DFT results

Calculations on rhombohedral LuCuS2 in R-3m with HSEsol yield a theoretical band gap E_g of 2.26 eV.
Calculations on monoclinic HgSi2O5 in C2 with r2SCANh yield a mean atomic volume of 15.9 Å3/atom.
Calculations on Zn3Ni4O8 in R-3m with r2SCAN+U yield a ΔE_f of -1.30 eV atom⁻¹.
Calculations on ReFeB in Pnma with DFT-r2SCAN yield a ΔE_f of -0.20 eV atom⁻¹.
Calculations on HfZrSe2S2 in P3m1 with DD-r2SCANH with spin-orbit coupling yield a lowest direct band-to-band transition energy minus band gap in DD-r2SCANH of 0.65 eV.
With DFT-r2SCAN, we obtain for rhombohedral Rb2Sn(BO3)2 in R-3m a magnetization M of 0.00 μB/atom.
With DFT-r2SCAN, we obtain for tetragonal CsFe2P2 in I4/mmm (spin-paired calculation) a density ρ of 4.99 g/cm³, a cohesive energy (E_coh) of 3.75 eV atom⁻¹ and a Fermi-level density of states of 0.653 per eV per atom.
With DFT-HSE06, we obtain for orthorhombic KXeTeF7 in Cmcm a theoretical band gap E_g of 3.81 eV.
Calculations on orthorhombic FeTa2Se6 in Cmcm with r2SCAN+rVV10 yield a mean atomic volume of 21.1 Å3/atom.
Calculations on hexagonal bismuth tellurochloride in P63mc with r2SCAN+rVV10 yield a magnetization M of 0.00 μB/atom.
With DFT-r2SCAN, we obtain for hexagonal Be2CrN3 in P63/mmc a ΔE_f of -0.75 eV atom⁻¹.
Calculations on orthorhombic AgFeSe2 in Pmc21 with DFT-r2SCAN yield a mean atomic volume of 24.0 Å3/atom.
Calculations on perovskite TlCrO3 with a study of an altermagnet's splitting in HSE06 (with r2SCAN+U's k-mesh correction) (remark: from a coarse k-mesh) yield a mean AM spin splitting at the HSE06 level of 0.026 eV.
With r2SCAN+U, we obtain for YbNiO3 perovskite in P21/c a density ρ of 8.97 g/cm³ and an E_compound − E_competing phases of 1 meV atom⁻¹.
With r2SCAN+U, we obtain for rhombohedral MnScO3 in R3 a mean atomic volume of 10.9 Å3/atom.
With HSE06+D3, we obtain for HgInAlTe4 in I-4 a ΔE_f of -0.40 eV atom⁻¹.